[r²SCAN+rVV10] single Al adatom on Al(111) with 25% of the surface-layer atoms replaced by Ti (remark: not checked against measurements; the added element's arrangement is assumed): lowest hopping diffusion barrier = 0.068 eV
[r²SCAN with HSE06 band edges] Al₇BN₈ (space group Cm), B-site Bi, chemically ordered alloy, growth conditions giving the lowest formation energy, Δμ(Bi) = 0 eV, Δμ(B) = -1.72 eV with respect to elemental Bi and B (remark: the host itself is unstable; the chemical potentials are unsure; not converged with the cell's size; not checked against measurements): defect formation energy ΔH_D,q (q = +2, E_F = E_V) = -1.21 eV, defect formation energy ΔH_D,q (q = +1, E_F = E_V) = 0.18 eV, defect formation energy ΔH_D,q (q = 0, E_F = E_V) = 2.18 eV, defect formation energy ΔH_D,q (q = -1, E_F = E_V) = 6.54 eV, defect formation energy ΔH_D,q (q = -2, E_F = E_V) = 10.83 eV, defect formation enthalpy with the Fermi energy at midgap = 2.18 eV
[r²SCAN+rVV10] LiF(100), ligand transfer F* + SiI(CH3)3 → I* + SiF(CH3)3, which hands I to a top Li atom (originally bonded to 5 F), 1.18 nm² cell: difference in zero-point energy between the transition state and the adsorbed state (TS minus adsorbed) = -0.02 eV, ZPE(TS) − ZPE(separated reactants) = -0.02 eV, zero-point energy correction to the pre-reaction adsorption energy = 0 eV
[TASK on r²SCAN geometries] cubic BN (F-43m) with Sn on 3.12% of the B sites (2.7×10²¹ cm⁻³), periodic array of neutral dopants, at the undoped r2SCAN lattice, no spin-orbit coupling (remark: the same calculation in HSE06 missed its lab check): optical effective mass of the undoped host in the rigid-band approximation at the same electron concentration = 0.420 m_0, bare plasma energy for the same number of electrons in the rigid bands of the undoped host = 2.95 eV
[r²SCAN+rVV10] (0001) face of beta-Si₃N₄ bearing 6.0 NH₂ and 6.0 NH species per square nanometre, V atom (in Cl2OV; bonded to O and 2 Cl, and to N of the surface) of the adsorbed product of the step N-H* + VOCl3 → N-VOCl2* + HCl, coverage 0.67 × 10¹⁴ cm⁻² (remark: the product may have lower forms): internuclear distance of the vanadium-oxygen bond = 1.58 Å, internuclear distance of the vanadium-chlorine bond = 2.18 Å, adsorbate–substrate bond distance d(V–N) = 1.77 Å, vertical distance above the highest heavy atom of the adsorbate-free surface = 1.7 Å
[r²SCAN with semicore states] a-Ga-Zn-O (cation ratio Ga:Zn = 1:1), Zn atom (bonded to 4 O at 1.91 to 2.01 Å), pristine, quenched model 3 (remark: such values missed their lab check; a learned potential made the glass): electric quadrupole interaction constant C_Q(⁶⁷Zn) = -13.3 MHz
[RPBE on rescaled rev-vdW-DF2 geometries] O in a subsurface interstitial site below the Si-terminated (011) face of RhSi in the MnP structure, axes b < a < c, O adlayer of 10.1 atoms/nm² (8 per cell), minimum-energy site at depth 2.15–4.3 Å for the most weakly bound atom, with the rest left on the surface (remark: the same calculation in rev-vdW-DF2 missed its lab check on pure metals; the layer reconstructs the surface, and other reconstructions may be lower; a whole plane shifted sideways, so it may depend on the slab's size; reference state: metastable, as a structure with a displaced host atom lies over 1 eV lower): energy relative to the O adatom = 0.81 eV
[LDA on r²SCAN+rVV10 geometries] wurtzite-type ZnO(0001) layer contacted on both sides by grounded RuAl(110) electrodes, t_FE = 8 cation layers, RuAl (CsCl type) strained to match the FE, single domain, abrupt metal/FE interfaces (remark: the same calculation in HSE06 missed its lab check; the electrode is strained by up to 6.2%; an electrode reconstructed; carriers spilled into the film in r2SCAN+rVV10, so barriers and fields reflect a pinned band edge, not the interface): electron barrier Φ_e at the interface with negative bound polarization charge = -1.05 eV, Φ_n (P pointing toward the interface) = -0.04 eV, φ_Bp at the interface where P points from the electrode into the film = 1.80 eV, p-type SBH (polarization into the interface) = 0.79 eV
[r²SCAN on HSE06 geometries] zinc-blende SiGe (space group F-43m), Fe on Si's site, an ordered alloy, charge -1, spin 5/2, about Td symmetry, nucleus: Si with 4 Ge at 2.39 to 2.40 Å, 7.85 Å from the atom with the most spin, mean of 12 alike (remark: the ground state is unsure): Voronoi spin population of the atom = 0.010 electrons
[rev-vdW-DF2] AlH(CH₃)₂* dissociation to AlH(CH₃)* and CH₃* on Al–Ir-terminated IrAl(110) with an adlayer of 3.9 Al atoms nm⁻², simulation cell of 1.02 nm² in the surface plane (remark: this method puts whole depositions too far uphill; it may split as it lands; an adsorbed state may be short-lived): reaction energy for separately adsorbed reactants and products = -1.20 eV
[PBEsol ΔSCF on r²SCAN+rVV10 geometries] bixbyite-phase In₂O₃(111) after hydroxylation, with 3.4 OH/nm² in bridging positions, Cl atom (in Cl5Si2; bonded to Si; accepting an H bond from O) of the adsorbed product of the step O-H* + Si2Cl6 → O-Si(SiCl3)Cl2* + HCl (SiCl3 = trichlorosilyl), coverage 0.56 × 10¹⁴ cm⁻² (remark: its lab check passed, but had no case like this; the product may have lower forms): E_B(Cl 2p3/2) (adsorbate-free surface E_vac = 0, calibrated to one experimental line) = 202.68 eV
[LAK on r²SCAN geometries] amorphous InGaZnO_x (In/Ga/Zn molar ratio 2/3/1), Ga atom (bonded to 4 O at 1.84 to 1.93 Å), pristine, quenched model 6 (remark: such values missed their lab check; a learned potential made the glass): C_Q(⁷¹Ga) = 25.4 MHz